Ni2GeSi [P21/m], (010) surface, 10.1 Å film; GGA-PBE; density of states N(E) averaged over approximately E_F ± 0.2 eV: 0.393 states/eV per atom
orthorhombic Ga2InN3 [No. 36], (1 0 0)-oriented surface, t_film = 15.0 Å; PET-OMat-S (machine-learned potential); surface energy: 1.5 J/m2